Calculated properties

HfTa4VC4 in #10, point defect B_C (next to 2 Hf, 3 Ta and 1 V), 1 in 16; r²SCAN+D3(BJ)-ATM; mean density of states in a window of roughly ±0.4 eV centred on EF: 0.296 states/eV per atom
MgScPt4Si2 in #38, point defect V_Si^{×} (9-fold site), 24-atom cell; r2SCAN; mean density of states in a window of roughly ±0.4 eV centred on EF: 0.331 states/eV per atom
enargite-type Cu3SbS4, point defect W_Sb, 1 in 4; HSE06; mean density of states in a window of roughly ±0.4 eV centred on EF: 0.253 states/eV per atom
Ba11Sr3 in C2/m, La substituting for Sr (12-fold site), 1 in 6; AM05; mean density of states in a window of roughly ±0.4 eV centred on EF: 1.360 states/eV per atom
Hf4ZnInN2 in #187, point defect V_N^{×}, 32-atom cell; HSE06; mean density of states in a window of roughly ±0.4 eV centred on EF: 0.354 states/eV per atom
La4Br5Cl in #12, point defect V_La^{×} (next to 4 Br and 2 Cl), 30-atom cell; r2SCAN; mean density of states in a window of roughly ±0.4 eV centred on EF: 0.416 states/eV per atom
Mg2RhGa in P63/mmc, Al substituting for Ga, 1 in 8; HSE12; mean density of states in a window of roughly ±0.4 eV centred on EF: 0.427 states/eV per atom
Ru5Rh2Al7 in P2/m, Ag substituting for Ru (site 2 of 3), 1 in 10; HSE06; mean density of states in a window of roughly ±0.4 eV centred on EF: 0.252 states/eV per atom
CrMn2C in #63, point defect O_i^{×}, 24-atom cell; r2SCAN; mean density of states in a window of roughly ±0.4 eV centred on EF: 0.867 states/eV per atom
Ir5Rh2Co7 in #156, point defect Pt_Co (site 6 of 7), 4.76% Pt; r2SCAN; mean density of states in a window of roughly ±0.4 eV centred on EF: 0.944 states/eV per atom; spin polarization P close to the Fermi level: -26.37 %; M_tot per cell: 47.53 μ_B; highest spin magnetic moment among all atomic sites: 2.105 μ_B
CaCuBN in #129; MS1; mean density of states in a window of roughly ±0.4 eV centred on EF: 0.250 states/eV per atom
Fr2AlSb2 in #15, point defect V_Al^{×}, 30-atom cell; r2SCAN; mean density of states in a window of roughly ±0.4 eV centred on EF: 0.526 states/eV per atom